Computed values

[rev-vdW-DF2] MoReS4 (P-6m2), at 1 GPa: DOS near EF (about ±0.2 eV) = 0.590 states/eV per atom
[PBE0] Zn3GeSSe2Te (Pm): calculated band-gap energy = 2.15 eV
[LDA] PtPdSi2 (Pmc21): ΔEf = -0.68 eV per atom
[r²SCAN] MoCu (P4/mmm): DOS near EF (about ±0.2 eV) = 0.668 states/eV per atom, mean Fermi speed = 5.900 10⁵ m/s
[GGA-PBE] SrPbTi2O6 (P4/mmm): calculated minimum vertical band gap = 2.025 eV
[GGA-PBE] MgAg2 (P63/mmc): average volume per atom = 19.8 Å^3/atom
[GGA-PBEsol] LaRu3Si2 (P6/mmm) (remark: doubtful): DOS near EF (about ±0.2 eV) = 0.943 states/eV per atom
[GGA-PBE] Ga4AlP5 (Cm), (001)-plane biaxial strain: +1%: average volume per atom = 21.1 Å^3/atom